compound  space group  functional  electric field gradient V_zz at Ni [×10²¹ V/m²]  EFG asymmetry parameter η at the Ni site  absolute value of eQV_zz/h at the nickel nucleus [MHz]  highest ν_NQR(Ni) [MHz]
La3NiGa10  Pmmm, No. 47  DFT (r2SCAN)  -2.76  0.37  10.8  5.53